Calculated properties

With LAK with a full core hole on r2SCAN geometries, we obtain for an O atom (neighbours In at 2.05 Å (which has 4 O), Zn at 2.08 Å (5 O), In at 2.20 Å (6 O), In at 2.26 Å (6 O); 1.77 Å from the defect) at an O vacancy (charge +2; the missing O was bonded to 4 In; nearest metals In at 2.0 Å, In at 2.2 Å, In at 2.3 Å, In at 2.3 Å and Ga at 3.4 Å) in amorphous In-Ga-Zn oxide (In:Ga:Zn = 10:1:1) (1 eV broadening, energy scale calibrated to ZnO's measured peak) (remark: such values missed their lab check; a learned potential made the glass) an oxygen K-edge photoabsorption onset (defined by σ reaching 0.25 Mb) of 531.27 eV, an absorption-weighted mean photon energy ⟨E⟩ at the O K edge from 528 to 548 eV of 538.24 eV, a location of the 1st of 3 maxima in the O K-edge absorption cross-section of 533.8 eV, an O K-edge XAS peak position (peak 2 of 3) of 537.6 eV and an O K-edge photoabsorption peak location (no. 3 of 3) of 547.3 eV.